Calculated properties

When the (0 0 1) facet of α-MnMoO4-type CrVO4 (outermost layer O (out of CrO), subsurface V, from the bulk band edges) is calculated with r²SCAN+U, the electron affinity is 5.47 eV.
We ran HSE06 hybrid DFT on the (0 0 1) facet of Eu2W3O12 [C2/c] (outermost layer O, subsurface WO, from the bulk band edges) and found that its electron affinity is 5.22 eV.
We ran r²SCAN+rVV10 on the (31-3) surface of CdZnTe2 [Cm] (ending in CdZnTe2 over CdZnTe2, from the bulk band edges) and found that its electron affinity is 3.97 eV.
We ran r²SCAN+U on the (0 0 1) facet of BaMn2O3 [Immm] (outermost layer Mn, subsurface O, from the bulk band edges) and found that its electron affinity is 1.89 eV.
When the (0 0 1) facet of BaSrNb4O12 [P4/mmm] (outermost layer a half-occupied layer of SrO2, subsurface Nb2O4, from the bulk band edges) is calculated with r2SCAN meta-GGA, the electron affinity is 4.05 eV.
We ran r²SCAN+rVV10 on the (1 0 0) facet of Sn3O4 [P2_1/c] (outermost layer Sn, subsurface O, O, Sn and O, from the bulk band edges) and found that its electron affinity is 3.20 eV.
When the (01-18) facet of tetradymite-type Sb2Te2Se (outermost layer Te, subsurface Sb, from the bulk band edges) is calculated with HSE06 hybrid DFT, the electron affinity is 4.29 eV.
When the (210) surface of NdN [Fm-3m] (ending in NdN over NdN, from the bulk band edges) is calculated with r2SCAN meta-GGA (remark: 4f levels left out), the electron affinity is 2.98 eV.
When the (01-1) surface of Mg2V2O7 [P-1] (ending in O over O, from the bulk band edges) is calculated with r2SCAN meta-GGA, the electron affinity is 5.47 eV.
When the (001) surface of C12H10N2O4SZn [C2/c] (ending in O over O and ZnS, from the bulk band edges) is calculated with r²SCAN+rVV10, the electron affinity is 5.13 eV.
We ran r²SCAN+U on the (001) surface of Y2CoF8 [C2/m] (ending in F (out of 3 F) over Co, from the bulk band edges) and found that its electron affinity is 4.98 eV.
When the (0 1 0) facet of In2Te3 [Imm2] (outermost layer a half-occupied layer of Te, subsurface Te and In, from the bulk band edges) is calculated with r²SCAN+rVV10, the electron affinity is 4.65 eV.